formula & space group & functional & result \\
\hline
Sc₆Ni₂Sn & Immm, No. 71 & r2SCAN & interband ε2 (0.5 eV) 57; interband ε2 (0.75 eV) 45; interband ε2 (1 eV) 35; interband ε2 (1.25 eV) 28; interband ε2 (1.5 eV) 24; interband ε2 (2 eV) 18 \\
Ba2CuZnSn2 & P-6m2 & r2SCAN & interband ε2 (0.5 eV) 14; interband ε2 (0.75 eV) 20; interband ε2 (1 eV) 22; interband ε2 (1.25 eV) 28; interband ε2 (1.5 eV) 13; interband ε2 (2 eV) 8.3 \\
CaCu6Sb4 & P-6 & r2SCAN & interband ε2 (3 eV) 17; interband ε2 (5 eV) 7.3 \\
Y₄CPS₂ & P2/m, No. 10 & r2SCAN & interband ε2 (3 eV) 4.6; interband ε2 (5 eV) 7.0 \\
Sc₄CoGa₁₂ & Im3̄m, No. 229 & r2SCAN & interband ε2 (0.5 eV) 101; interband ε2 (0.75 eV) 58; interband ε2 (1 eV) 61; interband ε2 (1.25 eV) 50; interband ε2 (1.5 eV) 29; interband ε2 (2 eV) 25 \\
NaZn₅ & P6/mmm, No. 191 & r2SCAN & interband ε2 (0.5 eV) 44; interband ε2 (0.75 eV) 48; interband ε2 (1 eV) 58; interband ε2 (1.25 eV) 54; interband ε2 (1.5 eV) 36; interband ε2 (2 eV) 11 \\
Sc₆CS₅ & C2/m, No. 12 & r2SCAN & interband ε2 (3 eV) 4.1; interband ε2 (5 eV) 8.3 \\
Ba₂Ir₂Ga₅ & P4/mmm, No. 123 & r2SCAN & interband ε2 (0.5 eV) 8.1; interband ε2 (0.75 eV) 3.5; interband ε2 (1 eV) 4.5; interband ε2 (1.25 eV) 8.1; interband ε2 (1.5 eV) 9.4; interband ε2 (2 eV) 11 \\
Sr₂PdPt₄As₃ & P4̄m2, No. 115 & r2SCAN & interband ε2 (0.5 eV) 36; interband ε2 (0.75 eV) 27; interband ε2 (1 eV) 19; interband ε2 (1.25 eV) 15; interband ε2 (1.5 eV) 16; interband ε2 (2 eV) 15 \\
Ti2VZnN & P4/mmm & r2SCAN & interband ε2 (0.5 eV) 44; interband ε2 (0.75 eV) 27; interband ε2 (1 eV) 26; interband ε2 (1.25 eV) 24; interband ε2 (1.5 eV) 30; interband ε2 (2 eV) 23 \\
ScHfAl & I4mm, No. 107 & r2SCAN & interband ε2 (0.5 eV) 39; interband ε2 (0.75 eV) 42; interband ε2 (1 eV) 37; interband ε2 (1.25 eV) 30; interband ε2 (1.5 eV) 26; interband ε2 (2 eV) 22 \\
Sc₃Ru₄Sn & R3̄m, No. 166 & r2SCAN & interband ε2 (0.5 eV) 119; interband ε2 (0.75 eV) 58; interband ε2 (1 eV) 27; interband ε2 (1.25 eV) 16; interband ε2 (1.5 eV) 9.5; interband ε2 (2 eV) 13 \\
NiIr₄ & I4/m, No. 87 & r2SCAN & interband ε2 (0.5 eV) 156; interband ε2 (0.75 eV) 120; interband ε2 (1 eV) 95; interband ε2 (1.25 eV) 71; interband ε2 (1.5 eV) 66; interband ε2 (2 eV) 43 \\
La₄BiSeS₂ & P2/m, No. 10 & r²SCAN+rVV10 & interband ε2 (0.5 eV) 53; interband ε2 (0.75 eV) 30; interband ε2 (1 eV) 16; interband ε2 (1.25 eV) 8.2; interband ε2 (1.5 eV) 4.8; interband ε2 (2 eV) 4.2 \\
Zr₄RhAg & P4/mmm, No. 123 & r2SCAN & interband ε2 (0.5 eV) 67; interband ε2 (0.75 eV) 60; interband ε2 (1 eV) 34; interband ε2 (1.25 eV) 33; interband ε2 (1.5 eV) 30; interband ε2 (2 eV) 26 \\
TaPt₃ & P2₁/m, No. 11 & r2SCAN & interband ε2 (0.5 eV) 42; interband ε2 (0.75 eV) 39; interband ε2 (1 eV) 35; interband ε2 (1.25 eV) 32; interband ε2 (1.5 eV) 26; interband ε2 (2 eV) 22 \\
Ce6Mg23Sn & Fm-3m & r2SCAN & interband ε2 (0.5 eV) 100; interband ε2 (0.75 eV) 73; interband ε2 (1 eV) 43; interband ε2 (1.25 eV) 33; interband ε2 (1.5 eV) 23; interband ε2 (2 eV) 18 \\
Ni₄RhAl₅ & P4/mmm, No. 123 & r2SCAN & interband ε2 (3 eV) 11; interband ε2 (5 eV) 9.4 \\
BaCu₆As₂ & P4/mmm, No. 123 & r2SCAN & interband ε2 (3 eV) 8.5; interband ε2 (5 eV) 6.6 \\
Zr₅Si & Cmmm, No. 65 & r2SCAN & interband ε2 (0.5 eV) 70; interband ε2 (0.75 eV) 53; interband ε2 (1 eV) 40; interband ε2 (1.25 eV) 34; interband ε2 (1.5 eV) 30; interband ε2 (2 eV) 25 \\
Rh & P6₃/mmc, No. 194 & r2SCAN & interband ε2 (0.5 eV) 164; interband ε2 (0.75 eV) 126; interband ε2 (1 eV) 100; interband ε2 (1.25 eV) 76; interband ε2 (1.5 eV) 46; interband ε2 (2 eV) 33 \\
HfTaFe₂ & Fm3̄m, No. 225 & r2SCAN & interband ε2 (3 eV) 20; interband ε2 (5 eV) 11 \\
Mo6PtGe & Pm-3 & r2SCAN & interband ε2 (3 eV) 25; interband ε2 (5 eV) 11 \\
SrNiZn & P6̄m2, No. 187 & r2SCAN & interband ε2 (3 eV) 7.8; interband ε2 (5 eV) 2.2 \\